First-principles data

| formula | symmetry | system | theory | remark | ΔHf [eV per atom] |
|---|---|---|---|---|---|
| NiMnS4 | No. 74 | - | PET-OMat-S (machine-learned potential) | not the ground state | -0.39 |
| Hf2Sn3Se10 | C2/m | sheet, 1 layer | r2SCAN+D3(BJ) | - | -0.76 |
| Zn3BeSe3S | No. 160 | - | HSE06 hybrid DFT | - | -0.90 |
| Cu3Ag | No. 74 | - | r2SCAN meta-GGA | - | 0.09 |
| CuYO3 | No. 57 | - | HSE06 hybrid DFT | - | -2.10 |
| Cr2Sc2CSi2 | No. 12 | - | vdW-DF-cx | doubtful: it includes the strain energy of another functional's geometry | -0.63 |
| ordered BaAgAs0.5Sb0.5 | No. 187 | - | PET-MAD-S 1.6+D3(BJ) (machine-learned potential) | - | -0.93 |
| CdPb2STe2 | No. 164 | - | PET-MAD-S 1.6 (machine-learned potential) | - | -0.54 |
| Au2Mg5Ba | No. 71 | - | r2SCAN meta-GGA | - | -0.47 |
| Ga3AlP3Sb | R3m | - | r2SCAN+D4 | doubtful: it includes the strain energy of another functional's geometry | -0.42 |
| Rh5CoZr2Ti4 | No. 139 | - | DFT (PBEsol) | - | -0.71 |
| ordered Cs1.5Rb0.5LiSb | No. 6 | - | DFT-LDA | doubtful: it includes the strain energy of another functional's geometry | -0.51 |
| Mn4Pt3Co2 | No. 12 | - | DFT (PBEsol) | - | -0.01 |
| Ga3Mn8Ge | No. 38 | - | r2SCAN meta-GGA | - | -0.10 |
| AgSeF5 | No. 9 | - | PET-MAD-S 1.6 (machine-learned potential) | doubtful: it relaxed to a cell whose proportions differ from the given one's by over 8% | -1.62 |
| BaPdO3 | C2/m | - | DFT (PBEsol) | - | -1.56 |
| Ni2PdPt | No. 166 | - | MACE-MPA-0 (machine-learned potential) | - | 0.07 |
| BiAu3Mg4 | No. 166 | - | AM05 | doubtful: it includes the strain energy of another functional's geometry | -0.42 |
| ScKTe4 | No. 125 | - | MS1 | - | -0.91 |
| ZrSHBr | No. 160 | sheet, 1 ML | PET-OMat-S+D3(BJ) (machine-learned potential) | - | -1.34 |
| Pd2Te | No. 139 | - | vdW-DF3-opt2 | - | -0.22 |
| HfSe2I2 | No. 2 | - | DFT-LDA | doubtful: it includes the strain energy of another functional's geometry | -1.06 |
| Lu8O8H3F5 | No. 160 | - | r2SCAN+rVV10 | - | -3.55 |
| RuRhNi2Cu8 | I4/mmm | - | HSE06 hybrid DFT | doubtful | 0.09 |